low quartz (SiO2), pair made of germanium substituting for silicon and fluorine substituting for oxygen (Ge_Si–F_O), charge 0, spin 1/2, about C1 symmetry, nucleus: Ge with 3 O at 1.75 to 1.77 Å, part of the defect and with the most spin | PBEsol on HSE06 geometries (remark: the isotropic part lacks core polarization) | isotropic ⁷³Ge hyperfine coupling a: -678 MHz | axial ⁷³Ge hyperfine coupling b (A∥ = a + 2b): -18.8 MHz
amorphous In-Ga-Zn oxide (In:Ga:Zn = 4:2:3), O atom (bonded to 1 In, 1 Ga and 2 Zn; 3.55 Å from the defect) at an O vacancy holding one H (charge -1; as H on metal; the missing O was bonded to 2 In and 1 Ga; nearest metals Ga at 1.7 Å, In at 2.1 Å, Zn at 2.7 Å, In at 3.4 Å and Zn at 3.5 Å) | DFT-r2SCAN (remark: not checked against measurements; a learned potential made the glass; it may ionize in a larger cell; metals trap two of the electrons, and in HSE06 such forms are almost never as stable as charge +1; includes a lasting rearrangement of the glass; without the cell's charged background, about 0.2 eV higher per unit of positive charge; with the core hole its sign may differ) | initial-state O 1s binding-energy shift (relative to its element's mean in the defect-free film): -0.65 eV | initial-state O 1s binding-energy shift (relative to the same atom without the defect): -0.88 eV